First-principles data

According to PBE0-D3(BJ)//ωB97X-D3(BJ), the gas-phase dissociation SiCl2(py) → SiCl2 + pyridine (py: pyridine) (remark: not checked against measurements) has a bond strength (BDE, 0 K) of 1.10 eV.
According to ωB97X-D3(BJ), gaseous ZnEt(nBu) (name: butyl(ethyl)zinc) has a zinc–carbon distance (centre to ligand) of 1.957 angstrom and a θ_C-Zn-C of 178 °.
At the r2SCAN on HSE06 geometries level, a Fe substitutional on Si in 4H-SiC (4H polytype, charge +1, spin 3/2, on the hexagonal site of Si, about C3v symmetry, nucleus: C with 4 Si at 1.88 to 1.89 Å, 4.74 Å from the atom with the most spin, mean of 3 alike) (remark: the ground state is unsure; in a test radical the isotropic part was over 25% off the all-electron value) shows a carbon-13 contact hyperfine coupling of 2.66 MHz and a dipolar part of the ¹³C hyperfine interaction, (A∥ − A_iso)/2 of 0.67 MHz.
According to rev-vdW-DF2, SO₂ adsorbed on the clean Rh(111) surface (adsorbed without dissociation, 1.01/nm²) (remark: the same calculation in r2SCAN+rVV10 missed its lab check) has an electronic adsorption energy ΔE_ads, exothermic negative of -1.88 eV.
According to r2SCAN+rVV10, Al(111) + 21.8 H/nm² (adsorbed on the bare surface) (0.83 nm² supercell) (remark: a rebuilt layer, which a real surface needn't reach; from a provisional projection) has a mean H-Al ICOHP for added H bonded to 2 Al of -3.14 eV and a mean BO(H–Al) by ICOBI, added H bonded to 2 Al of 0.41.
At the ωB97X-D3(BJ) level, the gas-phase silylation RhCl3 + Si2H6 → Rh(SiH3)Cl2 + SiH3Cl shows a Rh-Si bond length in the first product (bond formed by the reaction) of 2.35 angstrom, a Mayer bond order (MBO) of the newly formed Rh–Si bond in the first product of 0.92, a net atomic charge of Rh in the first product by Hirshfeld partitioning of 0.36 e, a length of the newly formed Si–Cl bond in the second product of 2.05 angstrom, a Mayer bond order (MBO) of the newly formed Si–Cl bond in the second product of 1.13 and a Hirshfeld charge of the silicon atom in the second product of 0.34 e.
According to PBE0-D3(BJ)/SMD//B3LYP-D4, the aqueous cleavage of the B-O bond of B(OH)2-OPO(OH)2 (a cluster model of borophosphosilicate glass) by HF (3 further explicit waters, etchant at 1 mol/L, associative path) (remark: this method missed its lab check) has a ΔG‡(25 °C, largest rise from reactants or any earlier minimum) of 33.4 kJ mol⁻¹ and a log10(k_Eyring/s⁻¹) per bond at 25 °C with 1 mol/L etchant of 6.9.
According to rev-vdW-DF2//r2SCAN+rVV10, the etch step HBr(g) → Br (on 1 Al) + H (on 1 O) (HBr splitting its H-Br bond, starting over Al and O) on amorphous Al₂O₃ with a surface F coverage of 7.2 nm⁻² (cell area 1.11 nm²) (remark: not checked against measurements; one patch of a glass that a learned potential made; the surface is metastable, as it has a lower form) has an E_ads = E(surface + reactant) − E(surface) − E(reactant) of -0.61 eV.